First-principles data

1. BaHfN$_2$ (P4/nmm, #129): r2SCAN meta-GGA density ρ 7.97 g/cm^3, formation energy with respect to competing phases -115 meV/atom, atomisation energy per atom 6.07 eV/atom
2. double perovskite barium indium niobate: r2SCANh mean atomic volume 14.2 Å^3/atom
3. Sc$_5$Hf$_3$N$_8$ (R-3m, #166): phonons alone in r2SCAN, at 300 K electron mean free path λ at 300 K (r2SCAN) 13.0 nm
4. Fe6Ge2Si (P-62m), (10-10) surface: r2SCAN meta-GGA WF 4.62 eV
5. La$_3$B$_2$N$_4$ (Immm, #71): r2SCAN+rVV10 rigidity modulus 81 GPa, Young modulus 206 GPa
6. Ta3W2Os (Cmmm): Ziman's formula (on r2SCAN's electron-phonon coupling, with PBEsol's spin-orbit correction) temperature coefficient of the phonon-limited resistivity at 300 K (r2SCAN, with any spin-orbit correction) 0.364 % per K
7. Cd$_4$TeS$_3$ (Pmn2$_1$, #31): derived from AMSET without the carriers' screening of phonons (r2SCAN's bands fitted to HSE06's, with spin-orbit coupling), and from the phonons' Boltzmann equation (r2SCAN+rVV10) figure of merit zT at 600 K and optimal hole doping, with κ$_l$ scaled from its 300 K value 0.154
8. ZnBe2Te3 (Cc): r2SCAN meta-GGA ion-clamped dielectric constant (r²SCAN) 7.22
9. Mn2SnO4 (P4322), temperature: 300, mass of: Sn, mass: 47.9: Boltzmann equation in r2SCAN+U, with Sn's mass set to 47.9 (remark: without scattering by spins) lattice thermal conductivity along the b axis at 300 K (BTE, r2SCAN+U) with the atomic mass of one element modified 9.60 W/mK, κ$_L$ along c at 300 K (r2SCAN+U BTE, modified mass for one element) 10.52 W/mK
10. pyrochlore Mn$_2$In$_2$O$_7$, temperature: 300, mass of: In, mass: 175.0: Boltzmann equation in r2SCAN, with In's mass set to 175 (remark: without scattering by spins) phonon thermal conductivity along the b axis at T = 300 K from r²SCAN Boltzmann transport calculations with the mass of one atomic species modified 2.85 W/mK, κ$_L$ along c at 300 K (r2SCAN BTE, mass of one atomic species changed) 2.85 W/mK
11. InSbTe$_2$(10-17) (R-3m, #166): r2SCAN+rVV10 surface energy σ 0.38 J m⁻²
12. TmNi3Ga2 (P6/mmm): r2SCAN meta-GGA bulk modulus K 144 GPa